Within ωB97M-V//ωB97X-D3(BJ), the gas-phase dissociation LaCp2(SH)⁺ → LaCp(SH) + Cp⁺ (remark: not checked against measurements) is found to have a dissociation energy at 0 K of 5.08 eV.